Relaxed structures from a DFT study of these cases:
- a Si vacancy with added 4 H near the interface of pseudomorphic Si0.5Ge0.5 on Si(001)
- a Si vacancy near the interface of pseudomorphic Si0.5Ge0.5 on Si(001)

They can include metastable forms and reference structures, such as a clean host or a free molecule. Learned potentials proposed many of the starting structures, and made any amorphous part.

A periodic cell (Ge60H4Si179), relaxed in r2SCAN:
243
Lattice="12.174 0 0 0 12.174 0 0 0 33.1968" pbc="T T T"
Ge 7.903 0.596 0.702
Si 11.583 1.819 0.687
Si 3.039 3.024 0.741
Si 6.668 4.267 0.684
Ge 10.338 5.473 0.679
Ge 1.827 6.673 0.727
Si 5.459 7.966 0.699
Ge 9.11 9.164 0.712
Ge 0.621 10.312 0.712
Si 4.262 11.573 0.736
Ge 0.019 0.022 2.12
Si 3.647 1.209 2.119
Ge 7.245 2.454 2.116
Ge 10.99 3.63 2.107
Si 2.408 4.819 2.119
Ge 6.068 6.111 2.061
Ge 9.778 7.318 2.136
Si 1.222 8.498 2.132
Si 4.886 9.764 2.104
Si 8.474 10.963 2.133
Si 1.857 0.616 3.518
Si 5.439 1.794 3.521
Ge 9.121 3.043 3.524
Si 0.62 4.26 3.523
Ge 4.223 5.478 3.503
Ge 7.893 6.731 3.53
Si 11.628 7.881 3.521
Ge 3.05 9.151 3.513
Si 6.676 10.364 3.514
Ge 10.312 11.558 3.511
Si 6.074 0 4.9
Ge 1.217 2.429 4.941
Ge 4.856 3.621 4.941
Si 0.017 6.067 4.889
Si 3.641 7.308 4.901
Si 7.279 8.564 4.896
Ge 10.985 9.702 4.906
Si 2.46 11.006 4.904
Ge 9.718 1.213 4.989
Ge 8.491 4.874 4.962
Si 7.843 0.618 6.323
Si 6.68 4.222 6.347
Ge 10.386 5.479 6.342
Ge 1.838 6.663 6.308
Ge 5.468 7.906 6.286
Ge 9.114 9.092 6.318
Ge 0.638 10.42 6.327
Si 4.26 11.598 6.274
Si 11.569 1.817 6.368
Si 3.031 3.058 6.359
Ge 3.651 1.218 7.735
Si 7.256 2.416 7.708
Si 10.984 3.628 7.716
Si 2.457 4.852 7.738
Ge 6.078 6.054 7.743
Si 9.714 7.282 7.748
Ge 1.199 8.527 7.727
Ge 4.847 9.78 7.693
Ge 8.543 10.99 7.715
Si 0 0.039 7.773
Si 1.813 0.62 9.144
Si 5.478 1.865 9.135
Ge 9.121 3.019 9.065
Ge 0.623 4.241 9.143
Si 4.242 5.444 9.136
Si 7.916 6.696 9.112
Ge 6.694 10.37 9.139
Si 10.374 11.551 9.128
Ge 11.522 7.907 9.164
Ge 3.03 9.154 9.167
Ge 9.728 1.186 10.533
Si 4.83 3.642 10.52
Ge 8.511 4.872 10.502
Si 0.032 6.082 10.541
Si 10.911 9.755 10.537
Si 2.399 11.001 10.52
Ge 6.102 0.063 10.562
Si 1.257 2.415 10.551
Ge 3.661 7.264 10.561
Ge 7.309 8.5 10.55
Ge 11.593 1.812 11.945
Si 3.045 3.042 11.933
Ge 6.663 4.223 11.935
Ge 10.369 5.5 11.921
Si 1.823 6.636 11.94
Si 5.487 7.884 11.95
Si 9.121 9.186 11.94
Ge 0.581 10.368 11.915
Ge 4.21 11.604 11.935
Si 7.929 0.623 11.991
Si 3.643 1.259 13.335
Si 2.424 4.839 13.331
Ge 9.688 7.343 13.342
Ge 1.223 8.484 13.306
Ge 4.881 9.727 13.319
Si 8.555 10.984 13.336
Si 7.327 2.427 13.358
Ge 10.958 3.665 13.379
Ge 6.055 6.078 13.39
Si 12.147 12.159 13.357
Ge 1.812 0.624 14.71
Si 9.101 3.081 14.744
Si 0.632 4.275 14.739
Ge 6.729 10.38 14.743
Si 10.352 11.562 14.734
Ge 5.478 1.831 14.757
Si 4.203 5.432 14.752
Si 7.903 6.669 14.769
Ge 11.553 7.941 14.762
Ge 3.057 9.078 14.768
Ge 9.734 1.245 16.117
Si 8.509 4.87 16.147
Si 3.63 7.221 16.142
Si 10.959 9.776 16.141
Si 6.085 0.003 16.171
Ge 1.218 2.469 16.171
Si 4.861 3.67 16.158
Ge 0.001 6.069 16.17
Ge 7.305 8.499 16.168
Ge 2.424 10.963 16.161
Si 7.903 0.636 17.513
Si 6.686 4.272 17.521
Si 10.314 5.458 17.542
Si 5.424 7.852 17.499
Si 9.178 9.124 17.515
Si 0.577 10.356 17.55
Si 4.264 11.588 17.53
Si 11.556 1.836 17.556
Si 3.074 3.059 17.554
Si 1.834 6.695 17.562
Si 4.71 9.667 18.787
Si 8.671 11.011 18.796
Si 0.024 0.02 18.914
Si 3.67 1.231 18.915
Si 7.301 2.449 18.898
Si 10.942 3.652 18.916
Si 2.436 4.871 18.921
Si 6.072 6.082 18.909
Si 9.732 7.297 18.902
Si 1.177 8.517 18.908
H 5.879 9.964 19.625
H 7.543 10.62 19.65
Si 1.843 0.628 20.271
Si 5.468 1.896 20.279
Si 9.125 3.029 20.275
Si 0.601 4.262 20.272
Si 4.248 5.501 20.283
Si 7.914 6.659 20.265
Si 11.545 7.894 20.275
Si 2.985 9.133 20.273
Si 10.39 11.579 20.277
H 6.981 9.531 20.949
H 6.37 11.207 20.872
Si 9.733 1.211 21.64
Si 1.211 2.441 21.638
Si 8.523 4.848 21.636
Si 12.171 6.082 21.642
Si 3.641 7.323 21.637
Si 10.951 9.729 21.633
Si 2.426 10.973 21.636
Si 6.025 0.163 21.746
Si 4.854 3.695 21.65
Si 7.354 8.369 21.764
Si 7.922 0.63 23.034
Si 11.559 1.827 23
Si 3.032 3.052 23.005
Si 6.693 4.267 23.01
Si 10.345 5.473 23.003
Si 1.822 6.7 23.002
Si 5.455 7.886 23.04
Si 9.164 9.11 23.044
Si 0.601 10.35 22.996
Si 4.223 11.588 23.035
Si 12.162 0.001 24.362
Si 3.622 1.234 24.388
Si 7.309 2.451 24.386
Si 10.953 3.651 24.367
Si 2.427 4.875 24.369
Si 6.072 6.071 24.395
Si 9.762 7.289 24.394
Si 1.214 8.526 24.362
Si 4.867 9.746 24.366
Si 8.514 10.952 24.37
Si 1.802 0.619 25.738
Si 5.471 1.828 25.728
Si 9.133 3.054 25.742
Si 0.602 4.266 25.73
Si 4.248 5.463 25.744
Si 7.912 6.694 25.734
Si 11.578 7.91 25.745
Si 3.04 9.134 25.722
Si 6.689 10.347 25.73
Si 10.339 11.567 25.728
Si 6.079 0.001 27.085
Si 9.734 1.219 27.094
Si 1.204 2.444 27.097
Si 4.862 3.642 27.101
Si 8.521 4.873 27.102
Si 0.004 6.087 27.103
Si 3.644 7.305 27.085
Si 7.3 8.521 27.09
Si 10.951 9.742 27.092
Si 2.427 10.96 27.082
Si 7.902 0.609 28.447
Si 5.471 7.907 28.442
Si 0.607 10.354 28.446
Si 4.252 11.566 28.443
Si 11.558 1.831 28.456
Si 3.035 3.041 28.456
Si 6.691 4.256 28.456
Si 10.346 5.482 28.459
Si 1.828 6.699 28.458
Si 9.123 9.134 28.451
Si 0.006 0.005 29.81
Si 3.643 1.214 29.81
Si 7.294 2.428 29.817
Si 10.953 3.653 29.817
Si 2.438 4.873 29.814
Si 6.075 6.083 29.808
Si 9.727 7.307 29.812
Si 1.214 8.532 29.808
Si 4.863 9.735 29.794
Si 8.513 10.962 29.81
Si 1.831 0.604 31.182
Si 5.46 1.827 31.176
Si 9.124 3.038 31.17
Si 0.615 4.255 31.169
Si 4.258 5.479 31.183
Si 7.894 6.697 31.168
Si 11.557 7.921 31.158
Si 3.045 9.134 31.166
Si 6.679 10.349 31.159
Si 10.35 11.574 31.158
Si 9.761 1.221 32.528
Si 1.232 2.435 32.542
Si 4.843 3.647 32.548
Si 8.48 4.856 32.515
Si 0.001 6.092 32.497
Si 3.663 7.319 32.531
Si 7.273 8.524 32.521
Si 10.95 9.748 32.508
Si 2.467 10.957 32.539
Si 6.051 12.164 32.523

A periodic cell (Ge60H4Si179, charge +1, net moment 1 μB), relaxed in r2SCAN:
243
Lattice="12.174 0 0 0 12.174 0 0 0 33.1968" pbc="T T T"
Ge 7.902 0.599 0.697
Si 11.583 1.823 0.682
Si 3.038 3.027 0.738
Si 6.667 4.269 0.68
Ge 10.338 5.476 0.673
Ge 1.827 6.676 0.722
Si 5.457 7.969 0.695
Ge 9.109 9.166 0.707
Ge 0.62 10.316 0.707
Si 4.26 11.576 0.732
Ge 0.017 0.028 2.116
Si 3.645 1.213 2.116
Ge 7.242 2.457 2.113
Ge 10.989 3.635 2.105
Si 2.406 4.824 2.116
Ge 6.065 6.114 2.058
Ge 9.776 7.323 2.133
Si 1.218 8.503 2.129
Si 4.883 9.767 2.101
Si 8.471 10.966 2.131
Si 1.856 0.618 3.513
Si 5.438 1.795 3.517
Ge 9.121 3.044 3.518
Si 0.62 4.262 3.52
Ge 4.224 5.48 3.5
Ge 7.893 6.731 3.524
Si 11.627 7.883 3.516
Ge 3.049 9.152 3.508
Si 6.674 10.366 3.51
Ge 10.311 11.561 3.504
Si 6.072 0.003 4.899
Ge 1.216 2.433 4.94
Ge 4.854 3.625 4.94
Si 0.015 6.071 4.888
Si 3.638 7.311 4.9
Si 7.276 8.567 4.896
Ge 10.982 9.707 4.903
Si 2.457 11.008 4.903
Ge 9.716 1.217 4.989
Ge 8.489 4.877 4.962
Si 7.844 0.618 6.32
Si 6.68 4.221 6.344
Ge 10.387 5.479 6.339
Ge 1.839 6.663 6.305
Ge 5.467 7.905 6.283
Ge 9.114 9.091 6.314
Ge 0.637 10.419 6.324
Si 4.259 11.598 6.271
Si 11.57 1.817 6.365
Si 3.031 3.057 6.355
Ge 3.651 1.219 7.737
Si 7.256 2.419 7.711
Si 10.984 3.63 7.718
Si 2.457 4.853 7.739
Ge 6.077 6.056 7.744
Si 9.712 7.284 7.749
Ge 1.197 8.528 7.728
Ge 4.844 9.782 7.694
Ge 8.54 10.991 7.717
Si -0.001 0.039 7.774
Si 1.814 0.617 9.143
Si 5.48 1.862 9.133
Ge 9.123 3.018 9.064
Ge 0.625 4.239 9.143
Si 4.245 5.441 9.135
Si 7.916 6.693 9.111
Ge 6.694 10.366 9.137
Si 10.374 11.55 9.126
Ge 11.523 7.905 9.164
Ge 3.031 9.151 9.166
Ge 9.728 1.187 10.537
Si 4.831 3.641 10.524
Ge 8.512 4.873 10.507
Si 0.033 6.082 10.545
Si 10.91 9.756 10.539
Si 2.398 11 10.523
Ge 6.1 0.062 10.566
Si 1.258 2.414 10.554
Ge 3.661 7.263 10.564
Ge 7.308 8.499 10.554
Ge 11.596 1.808 11.945
Si 3.047 3.038 11.935
Ge 6.666 4.219 11.937
Ge 10.373 5.495 11.923
Si 1.826 6.633 11.942
Si 9.123 9.181 11.941
Ge 0.582 10.365 11.915
Ge 4.211 11.599 11.937
Si 7.93 0.618 11.991
Si 5.49 7.88 11.952
Si 3.644 1.257 13.339
Si 2.426 4.836 13.335
Ge 9.69 7.341 13.347
Ge 1.224 8.483 13.31
Ge 4.882 9.724 13.325
Si 8.556 10.981 13.34
Si 7.328 2.424 13.361
Ge 10.959 3.662 13.384
Ge 6.057 6.076 13.395
Si 12.148 12.157 13.361
Ge 1.814 0.619 14.713
Si 9.103 3.076 14.747
Si 0.635 4.269 14.741
Ge 6.732 10.376 14.746
Si 10.355 11.558 14.736
Ge 5.48 1.827 14.759
Si 4.206 5.428 14.755
Si 7.906 6.665 14.772
Ge 11.557 7.936 14.766
Ge 3.059 9.075 14.771
Ge 9.736 1.241 16.121
Si 3.63 7.218 16.146
Si 10.961 9.773 16.145
Si 6.086 -0.001 16.174
Ge 1.22 2.466 16.175
Si 4.863 3.667 16.161
Si 8.51 4.866 16.151
Ge 0.001 6.064 16.174
Ge 7.307 8.496 16.172
Ge 2.425 10.961 16.166
Si 7.905 0.633 17.515
Si 6.689 4.269 17.524
Si 10.316 5.454 17.545
Si 5.426 7.849 17.5
Si 9.182 9.121 17.518
Si 4.268 11.583 17.534
Si 11.559 1.832 17.559
Si 3.077 3.055 17.557
Si 1.836 6.69 17.564
Si 0.58 10.352 17.553
Si 4.71 9.663 18.789
Si 8.671 11.008 18.798
Si 0.025 0.017 18.918
Si 3.673 1.227 18.918
Si 7.302 2.446 18.9
Si 10.943 3.648 18.919
Si 2.437 4.868 18.924
Si 6.073 6.08 18.911
Si 9.733 7.295 18.905
Si 1.177 8.514 18.91
H 5.882 9.964 19.622
H 7.545 10.613 19.653
Si 1.845 0.626 20.273
Si 5.471 1.895 20.281
Si 9.127 3.026 20.278
Si 0.603 4.259 20.274
Si 4.25 5.499 20.285
Si 7.915 6.659 20.267
Si 11.547 7.891 20.277
Si 2.986 9.13 20.275
Si 10.391 11.576 20.279
H 6.977 9.529 20.948
H 6.372 11.204 20.874
Si 9.733 1.209 21.641
Si 1.212 2.439 21.639
Si 8.523 4.846 21.636
Si 12.171 6.079 21.644
Si 3.642 7.321 21.639
Si 10.952 9.727 21.634
Si 2.427 10.972 21.638
Si 6.027 0.16 21.746
Si 4.855 3.693 21.652
Si 7.354 8.37 21.765
Si 7.922 0.63 23.035
Si 11.559 1.826 23.001
Si 3.033 3.052 23.006
Si 6.695 4.267 23.011
Si 10.345 5.472 23.003
Si 1.823 6.699 23.003
Si 5.456 7.886 23.041
Si 9.164 9.11 23.045
Si 0.602 10.35 22.997
Si 4.224 11.588 23.036
Si 12.162 0.001 24.363
Si 3.622 1.234 24.388
Si 7.31 2.452 24.386
Si 10.952 3.651 24.367
Si 2.426 4.875 24.369
Si 6.07 6.071 24.395
Si 9.76 7.288 24.393
Si 1.213 8.526 24.363
Si 4.867 9.746 24.366
Si 8.514 10.952 24.37
Si 1.802 0.62 25.738
Si 5.471 1.83 25.727
Si 9.133 3.056 25.742
Si 0.602 4.268 25.729
Si 4.248 5.464 25.745
Si 7.912 6.695 25.734
Si 11.578 7.912 25.744
Si 3.04 9.135 25.722
Si 6.69 10.348 25.73
Si 10.339 11.568 25.728
Si 6.078 0.003 27.084
Si 9.733 1.221 27.093
Si 1.203 2.446 27.096
Si 4.861 3.643 27.1
Si 8.52 4.875 27.102
Si 0.002 6.089 27.101
Si 3.643 7.307 27.084
Si 7.299 8.522 27.089
Si 10.95 9.744 27.091
Si 2.426 10.962 27.081
Si 7.902 0.612 28.446
Si 5.47 7.91 28.441
Si 9.122 9.137 28.45
Si 0.606 10.357 28.444
Si 4.252 11.569 28.442
Si 11.558 1.833 28.454
Si 3.035 3.043 28.454
Si 6.69 4.258 28.454
Si 10.346 5.485 28.458
Si 1.827 6.702 28.456
Si 0.005 0.008 29.808
Si 3.642 1.217 29.808
Si 7.292 2.431 29.815
Si 10.951 3.657 29.815
Si 2.436 4.876 29.811
Si 6.073 6.086 29.806
Si 9.725 7.311 29.81
Si 1.212 8.535 29.806
Si 4.861 9.738 29.793
Si 8.511 10.965 29.808
Si 1.83 0.608 31.18
Si 5.459 1.83 31.173
Si 9.123 3.041 31.167
Si 0.615 4.259 31.166
Si 4.256 5.482 31.18
Si 7.893 6.7 31.165
Si 11.556 7.925 31.155
Si 3.043 9.137 31.163
Si 6.678 10.353 31.157
Si 10.349 11.577 31.155
Si 9.759 1.226 32.526
Si 1.23 2.439 32.539
Si 4.84 3.651 32.545
Si 8.477 4.86 32.511
Si -0.001 6.096 32.494
Si 3.661 7.323 32.527
Si 7.27 8.528 32.518
Si 10.948 9.753 32.505
Si 2.465 10.961 32.536
Si 6.048 12.168 32.52

A periodic cell (Ge60H4Si179, charge +2), relaxed in r2SCAN:
243
Lattice="12.174 0 0 0 12.174 0 0 0 33.1968" pbc="T T T"
Ge 7.901 0.602 0.694
Si 11.582 1.826 0.678
Si 3.038 3.031 0.736
Si 6.666 4.272 0.677
Ge 10.337 5.478 0.669
Ge 1.826 6.679 0.719
Si 5.455 7.972 0.692
Ge 9.107 9.169 0.703
Ge 0.618 10.319 0.703
Si 4.258 11.579 0.73
Ge 0.014 0.033 2.114
Si 3.642 1.217 2.115
Ge 7.239 2.461 2.112
Ge 10.986 3.641 2.103
Si 2.403 4.83 2.114
Ge 6.061 6.119 2.056
Ge 9.773 7.327 2.132
Si 1.215 8.508 2.126
Si 4.88 9.771 2.1
Si 8.467 10.971 2.129
Si 1.855 0.619 3.51
Si 5.437 1.797 3.514
Ge 9.121 3.045 3.514
Si 0.621 4.265 3.518
Ge 4.223 5.482 3.498
Ge 7.892 6.731 3.521
Si 11.626 7.885 3.512
Ge 3.047 9.154 3.505
Si 6.672 10.367 3.507
Ge 10.31 11.563 3.499
Si 6.07 0.006 4.899
Ge 1.213 2.436 4.939
Ge 4.852 3.628 4.939
Si 0.013 6.076 4.888
Si 3.635 7.315 4.899
Si 7.273 8.57 4.895
Ge 10.978 9.712 4.901
Si 2.454 11.012 4.902
Ge 9.714 1.222 4.989
Ge 8.486 4.88 4.962
Si 7.844 0.619 6.318
Si 6.679 4.222 6.342
Ge 10.388 5.478 6.337
Ge 1.839 6.663 6.304
Ge 5.467 7.905 6.281
Ge 9.114 9.091 6.31
Ge 0.636 10.418 6.32
Si 4.258 11.598 6.268
Si 11.57 1.817 6.362
Si 3.031 3.056 6.353
Ge 3.65 1.22 7.738
Si 7.256 2.422 7.713
Si 10.984 3.632 7.72
Si 2.456 4.855 7.74
Ge 6.075 6.059 7.744
Si 9.71 7.286 7.75
Ge 1.196 8.531 7.729
Ge 4.841 9.784 7.695
Ge 8.538 10.994 7.718
Si 12.172 0.04 7.774
Si 1.815 0.615 9.141
Si 5.481 1.86 9.133
Ge 9.126 3.017 9.065
Ge 0.627 4.237 9.143
Si 4.246 5.439 9.135
Si 7.917 6.691 9.11
Ge 6.695 10.363 9.136
Si 10.375 11.548 9.124
Ge 11.525 7.904 9.163
Ge 3.032 9.148 9.166
Ge 9.727 1.188 10.539
Si 4.831 3.641 10.527
Ge 8.512 4.874 10.511
Si 0.033 6.083 10.547
Si 10.908 9.757 10.542
Si 2.397 11 10.525
Ge 6.099 0.061 10.568
Si 1.258 2.413 10.555
Ge 3.661 7.263 10.567
Ge 7.308 8.498 10.556
Ge 11.599 1.803 11.945
Si 3.05 3.034 11.935
Ge 6.668 4.216 11.938
Ge 10.376 5.492 11.925
Si 1.828 6.629 11.943
Si 9.125 9.177 11.942
Ge 0.584 10.361 11.916
Ge 4.213 11.594 11.937
Si 7.932 0.613 11.991
Si 5.492 7.876 11.953
Si 3.645 1.255 13.342
Si 2.427 4.834 13.337
Ge 1.224 8.481 13.313
Ge 4.882 9.722 13.329
Si 8.556 10.978 13.344
Si 7.329 2.422 13.364
Ge 10.96 3.66 13.387
Ge 6.057 6.074 13.399
Ge 9.691 7.339 13.351
Si 12.148 12.156 13.366
Ge 1.818 0.615 14.714
Si 9.106 3.071 14.747
Si 0.639 4.264 14.742
Ge 6.735 10.371 14.75
Si 10.357 11.553 14.738
Ge 5.483 1.822 14.761
Si 4.208 5.425 14.756
Si 7.909 6.66 14.774
Ge 11.56 7.93 14.768
Ge 3.061 9.071 14.773
Ge 9.738 1.238 16.123
Si 3.632 7.215 16.149
Si 10.961 9.769 16.147
Ge 1.222 2.463 16.18
Si 4.864 3.664 16.164
Si 8.512 4.862 16.153
Ge 0.003 6.06 16.177
Ge 7.307 8.493 16.175
Ge 2.425 10.958 16.169
Si 6.086 12.17 16.178
Si 7.908 0.628 17.517
Si 6.692 4.264 17.526
Si 10.319 5.449 17.547
Si 5.429 7.845 17.504
Si 9.184 9.116 17.52
Si 4.269 11.579 17.535
Si 11.561 1.828 17.561
Si 3.082 3.05 17.56
Si 1.84 6.686 17.566
Si 0.582 10.347 17.554
Si 4.712 9.66 18.792
Si 8.671 11.004 18.8
Si 0.024 0.012 18.92
Si 3.672 1.223 18.921
Si 7.302 2.442 18.902
Si 10.944 3.645 18.922
Si 2.438 4.864 18.926
Si 6.075 6.075 18.913
Si 9.734 7.291 18.907
Si 1.177 8.51 18.912
H 5.882 9.961 19.628
H 7.538 10.61 19.644
Si 1.846 0.623 20.275
Si 5.473 1.889 20.283
Si 9.129 3.023 20.279
Si 0.605 4.256 20.276
Si 4.253 5.496 20.286
Si 7.918 6.655 20.269
Si 11.548 7.889 20.279
Si 2.988 9.127 20.277
Si 10.391 11.573 20.282
H 6.987 9.529 20.945
H 6.382 11.2 20.878
Si 9.733 1.207 21.643
Si 1.212 2.437 21.641
Si 8.524 4.844 21.638
Si 12.172 6.078 21.645
Si 3.642 7.319 21.64
Si 10.952 9.725 21.636
Si 2.428 10.968 21.639
Si 6.03 0.157 21.748
Si 4.856 3.69 21.652
Si 7.355 8.368 21.764
Si 7.924 0.631 23.038
Si 11.561 1.825 23.002
Si 3.036 3.051 23.007
Si 6.696 4.265 23.012
Si 10.347 5.472 23.005
Si 1.824 6.698 23.004
Si 5.458 7.886 23.041
Si 9.165 9.108 23.046
Si 0.603 10.349 22.998
Si 4.227 11.587 23.037
Si 12.162 0 24.363
Si 3.622 1.233 24.387
Si 7.31 2.452 24.388
Si 10.952 3.651 24.367
Si 2.426 4.874 24.369
Si 6.071 6.071 24.394
Si 9.761 7.289 24.394
Si 1.213 8.526 24.363
Si 4.867 9.746 24.366
Si 8.514 10.951 24.37
Si 1.803 0.621 25.738
Si 5.471 1.831 25.728
Si 9.134 3.057 25.743
Si 0.603 4.268 25.729
Si 4.249 5.466 25.744
Si 7.913 6.696 25.734
Si 11.579 7.912 25.745
Si 3.04 9.136 25.722
Si 6.69 10.349 25.73
Si 10.339 11.569 25.728
Si 6.077 0.004 27.084
Si 9.732 1.222 27.092
Si 1.201 2.447 27.095
Si 4.86 3.646 27.099
Si 8.518 4.877 27.101
Si 0.001 6.09 27.101
Si 3.642 7.308 27.083
Si 7.297 8.524 27.087
Si 10.949 9.745 27.09
Si 2.425 10.963 27.081
Si 7.901 0.615 28.445
Si 5.47 7.912 28.44
Si 9.121 9.139 28.448
Si 0.605 10.359 28.443
Si 4.252 11.571 28.441
Si 11.557 1.836 28.453
Si 3.035 3.046 28.453
Si 6.69 4.261 28.453
Si 10.345 5.488 28.457
Si 1.827 6.704 28.455
Si 0.003 0.012 29.807
Si 3.639 1.22 29.806
Si 7.29 2.434 29.813
Si 10.949 3.66 29.814
Si 2.434 4.879 29.81
Si 6.071 6.089 29.804
Si 9.723 7.314 29.808
Si 1.21 8.538 29.804
Si 4.858 9.741 29.791
Si 8.509 10.969 29.807
Si 1.829 0.611 31.177
Si 5.459 1.834 31.171
Si 9.123 3.045 31.164
Si 0.615 4.262 31.164
Si 4.256 5.486 31.177
Si 7.892 6.704 31.163
Si 11.555 7.928 31.153
Si 3.042 9.141 31.161
Si 6.677 10.357 31.155
Si 10.347 11.581 31.153
Si 9.756 1.231 32.524
Si 1.228 2.444 32.537
Si 4.837 3.655 32.543
Si 8.474 4.865 32.509
Si 12.17 6.101 32.491
Si 3.658 7.326 32.524
Si 7.266 8.532 32.515
Si 10.944 9.757 32.503
Si 2.462 10.965 32.533
Si 6.045 12.172 32.519
